Calculated properties

DFT (PBEsol) gives ordered AlP0.25As0.75 (space group Pmm2, No. 25) a bulk modulus B of 76 GPa.
DFT (PBEsol) predicts that PdNi (space group P-6m2) has a bulk modulus B of 206 GPa.